We ran PBE on a neutral germanium-on-niobium antisite in NbGe3 in #223 (32-atom cell, Nb-rich) and found that its ΔEf is 0.38 eV.
We ran r2SCAN+rVV10 on a neutral S vacancy (site 1 of 3) in WMo2S3Se3 in Cm (27-atom cell, from the pure elements) (remark: doubtful: it includes the strain energy of another functional's geometry) and found that its ΔEf is 3.37 eV.
We ran revPBE+D3(BJ) on a neutral Ga vacancy (site 1 of 2) in Ga2AlAs3 in P3m1 (24-atom cell, from the pure elements) (remark: doubtful: it includes the strain energy of another functional's geometry) and found that its ΔEf is 3.38 eV.
We ran LDA on a neutral vanadium-on-titanium antisite in VTiO4 in #65 (24-atom cell, from the pure elements) and found that its ΔEf is 1.91 eV.
When a neutral interstitial hydrogen atom in Zr2Ba3O7 in #139 (24-atom cell, from the pure elements) is calculated with MACE-MPA-0 (machine-learned potential), the ΔEf is 0.52 eV.
We ran PBEsol on a neutral carbon vacancy defect in Ti2CN in #166 (28-atom cell, from the pure elements) and found that its ΔEf is 0.80 eV.
When a neutral C vacancy in C in Fd-3m (54-atom cell, from the pure elements) is calculated with Tersoff (force field), the ΔEf is 2.61 eV. Measurements on C (graphite, P63/mmc) find a vacancy formation energy of 7 eV (for C).
When a neutral sulfur-on-selenium antisite (site 2 of 2) in Zn5S3Se2 in #8 (30-atom cell, from the pure elements) is calculated with PBE, the ΔEf is -0.24 eV.